| Crystal | Space group | Case | Functional | Remark | EA [eV] |
|---|---|---|---|---|---|
| rock-salt TlBr | Fm-3m | (001) surface, 16.9 Å film | r2SCAN+SOC | - | 3.17 |
| ordered GaTe₀.₅Se₀.₅ | P6₃mc | freestanding sheet, 1L | HSE06@PBE | doubtful | 3.50 |
| ordered PtSe₁.₅S₀.₅ | - | freestanding sheet | PBE | doubtful | 4.51 |
| ScAgP₂S₆ | P3̄1c | freestanding sheet, 2-layer slab | PBE+D3(BJ) | - | 4.18 |